Calculated properties

Compound & Symmetry & System & Functional & Remark & Result \\
\hline
InGaZnO$_4$ in the amorphous state & - & O atom (bonded to 1 Ga and 2 Zn at 1.84 to 1.97 Å), pristine structure from quench run 3 & HSE06 on r2SCAN geometries & such values missed their lab check; a learned potential made the glass & quadrupole coupling C_Q of ¹⁷O 5.34 MHz \\
a-SiO$_2$ with an OH site density of 4.1 sites/nm² & - & reaction Mo(cht)(CO)3 → Mo(cht)(CO)2* + CO (Mo(cht)(CO)3 = tricarbonyl(cycloheptatriene)molybdenum) at a full inhibitor layer of acetic acid (bound by AcOH + OH* → C2H3O2* + H2O; 3.4 per nm²), 1.45 nm² slab cell, gas phase at 10 Pa & transition-state theory on rev-vdW-DF2//r2SCAN+rVV10 & not checked against measurements; a spectator ligand has slipped on or left its metal; a structure isn't fully relaxed; from a constrained structure, not a true saddle; one patch of a glass that a learned potential made; the separated products may be too high; the slab has a lower form; with estimated vibrations & log10 of the net rate per site in s⁻¹, ignoring competing reactions (150 °C) -22.4; log10 of the net rate per site in s⁻¹, ignoring competing reactions (250 °C) -18.4; log10 of the net rate per site in s⁻¹, ignoring competing reactions (350 °C) -15.6 \\
otherwise H-covered Si(110) & - & band of the bend of SiH bonded to three Si (the lower in wavenumber of 2 such; 2 modes per cell) at the reacting site after the step Si2H6(g) → SiH3* + SiH3* (at two bonded surface atoms (bare Ge and bare Ge)), 1.3 nm² cell & r2SCAN+rVV10 & not checked against measurements; this method's intensities are noisy on Si and Ge, and weak ones by twofold or more; the product may have lower forms & infrared intensity (per cell, field normal to the surface) 1.7 km/mol \\
NiSi & Pnma & Ni migration by the vacancy mechanism, self-diffusion, axes b < a < c, rich limits set by the pure elements or spontaneous vacancies, ignoring other compounds & PBEsol on r2SCAN geometries & the same calculation in r2SCAN missed its lab check; an upper bound; diffusion in real samples may be far faster & activation energy of diffusion with equilibrium vacancies (Ni-rich) 4.55 eV; activation energy of diffusion with equilibrium vacancies (Si-rich) 3.37 eV \\
free-standing (001) slab of polar orthorhombic (Pca21) HfO$_2$ with 4 cation layers & - & polar along c, unpassivated, lateral cell optimized, areas and face polarities as cut & r2SCAN+rVV10 & not checked against measurements; the film left that phase as it relaxed, and what it became depends on the search & lower principal in-plane strain from the bulk's lattice (positive if tensile) -7.93 %; higher principal in-plane strain from the bulk's lattice (positive if tensile) 5.22 %; energy gained by relaxing the in-plane lattice 195.0 meV per cation \\
one added water molecule (whole or as two hydroxyls) in amorphous Ga-Zn oxide (Ga:Zn = 2:1) & - & at a site beside a void where it rests at charge 0 as two hydroxyls, with O bonded to Ga at 1.87 Å, Zn at 2.06 Å, and O bonded to Ga at 1.88 Å, Zn at 2.05 Å & DFT-r2SCAN & a learned potential made the glass; not checked against measurements, and a related check on crystals missed; one site in one model & energy as two hydroxyls less that as the whole molecule -0.16 eV \\
C$_2$H$_2$* dissociation to 2 CH* on Mo(110) & - & - & rev-vdW-DF2 & this method missed its lab check & activation barrier from the adsorbed reactant 1.07 eV; energy of the transition state relative to the gas-phase reactant -3.06 eV \\
reaction Mo((CH3)3CN)(N(CH3)2)2* → Mo(N(CH3)2)2* + (CH3)3CN* on Si-terminated tetragonal MoSi2(112) & - & - & harmonic transition-state theory on RPBE//rev-vdW-DF2 & the barrier may be far too high, as the path may not begin at the reactant's lowest pose & log10 of the forward rate constant in s⁻¹ (200 °C) 1.5; log10 of the forward rate constant in s⁻¹ (300 °C) 3.5; log10 of the forward rate constant in s⁻¹ (400 °C) 4.9; log10 of the backward rate constant in s⁻¹ (300 °C, per site at unit coverages) -2.1 \\